First-principles data

Compound & Space group & Method & Computed band gap [eV] \\
\hline
AlRb3O3 & C2/m, no. 12 & DD-RSH-CAM with spin-orbit coupling & 6.47 \\
CuHg2GaS4 & Cm & HSE06 hybrid DFT & 0.69 \\
AlRu2Ca2 & Immm, no. 71 & r2SCAN meta-GGA & 0.00 \\
Ag7Zr6F31 & R-3 & PBE0 & 5.67 \\